Simulation summary

Crystal & expt. & Method & Valence band offset (film relative to the substrate) [eV] & Conduction band offset (film relative to the substrate) [eV] \\
\hline
tetragonal ZrO$_2$(100) covered by Ca$_5$P$_3$O$_{12}$F(11$\bar{2}$0) & - & r²SCAN+rVV10 with HSE06 band edges & -0.571 & 1.28 \\
P4/nmm LaSF(001) on P63/mmc MoS2(0001) & - & r²SCAN+rVV10 with HSE06 band edges & -1.42 & -0.515 \\
tetragonal ZrO$_2$(101) covered by hexagonal GaN(10$\bar{1}$0), lattice match 2 & the interface of GaN with ZrO2: valence band offset 1 eV (GaN's edge is the higher, film, ZrO2 by atomic layer deposition, XPS), conduction band offset 1.2 eV (ZrO2's edge is the higher, film, ZrO2 by atomic layer deposition, XPS) & r²SCAN+rVV10 with HSE06 band edges & 2.05 & -0.444 \\
Ge(111) [Fd-3m] covered by Tl2PtCl6(111) [Fm-3m] & - & r²SCAN+rVV10 with HSE06 band edges & -1.60 & 0.291 \\